DFT results

formula & space group & lab value & theory & shear modulus [GPa] & Young modulus [GPa] \\
\hline
hexagonal sodium indium nitride (NaInN) & #194 & - & DFT-r2SCAN & 16 & 40 \\
tetragonal LiAc₂CuO₂Se₂ & #115 & - & DFT-r2SCAN & 40 & 100 \\
tetragonal nickel copper silicide (Ni₂CuSi) & #139 & - & DFT-PBEsol & 64 & 174 \\
cubic PtGeSe & #198 & - & DFT-r2SCAN & 79 & 197 \\
triclinic MoSi₁₄PN₃₂ & #1 & - & DFT-r2SCAN & 333 & 752 \\
tetragonal lithium magnesium gallium telluride (LiMg₂GaTe₄) & #121 & - & r2SCAN+rVV10 & 13 & 36 \\
monoclinic Sr₄MnRh₄Cu intermetallic & #10 & - & DFT-r2SCAN & 17 & 42 \\
tetragonal LaMo₂Si₂C & #123 & - & DFT-r2SCAN & 109 & 270 \\
Ca5Te3 & I4/mmm & - & r2SCAN+rVV10 & 20 & 49 \\
NaHf2N3 & P63/mmc & - & DFT-r2SCAN & 85 & 214 \\
tetragonal scandium titanium antimonide (ScTiSb) & #139 & - & r2SCAN+rVV10 & 54 & 137 \\
orthorhombic manganese zinc carbide (Mn₄ZnC₂) & #62 & - & DFT-r2SCAN & 91 & 233 \\
tetragonal V₂RuPd intermetallic & #129 & - & DFT-r2SCAN & 79 & 210 \\
monoclinic LaCuAl₃ intermetallic & #12 & - & DFT-r2SCAN & 50 & 125 \\
trigonal Ag & #164 & Ag (Fm-3m): Young's modulus 80 GPa (bulk); Ag (fcc, Fm-3m): shear modulus 30 GPa & DFT (LDA) & 32 & 88 \\
Li2W2O7 & P21/c & - & DFT-r2SCAN & 30 & 74 \\